First-principles data

Task: estimate the r2SCAN ΔSCF on HSE06 geometries result for a Ge atom (bonded to 1 B at 2.08 Å, 2 Si at 2.38 to 2.40 Å and 1 Ge at 2.43 Å; bonded to the added B; 1.7 Å into the Si0.75Ge0.25 from the Si0.75Ge0.25/SiO2 interface at the channel's lower face) at a Si dangling bond (backed by two Ge and one O) with B in place of the Si (charge 0; 0.9 Å into the Si0.75Ge0.25 from the Si0.75Ge0.25/SiO2 interface at the channel's lower face) in a stack of HfO$_{2}$/SiO$_{2}$ on s-Si$_{0.75}$Ge$_{0.25}$(001) (pseudomorphic to Si) (remark: atoms' shifts narrowly missed their lab check; one small model of the interface; the alloy is an ordered stand-in).
Answer: Ge 2p core-level shift relative to the mean binding energy inside defect-free Si$_{0.75}$Ge$_{0.25}$ -0.12 eV